DFT results

With EAM (force field), we obtain for Co<sub>3</sub>Ag<sub>2</sub>Cu (P3m1, #156) a second-order elastic constant C<sub>44</sub> of 35.40 GPa, a Poisson's ratio (Hill) of 0.364, a longitudinal sound velocity v<sub>l</sub> (polycrystalline) of 4.574 km s⁻¹, a polycrystalline shear wave velocity of 2.115 km s⁻¹ and a Debye temperature derived from elastic moduli of 298.0 K.